compound  method  remark  activation enthalpy at 298 K (one step) [kJ/mol]
gas-phase reaction cyclo[CH2CH2CH2CHCH] → CpH + H2  ωB97M-V//PBE0-D3(BJ)  this method missed its lab check on main-group barriers  244.0
gas-phase reaction Al(N(CH3)2)2Cl → AlH(N(CH3)2)Cl + CH3NCH2  CCSD(T)//PBE0-D3(BJ)  the same calculation in ωB97M-V missed its lab check on main-group barriers  179.4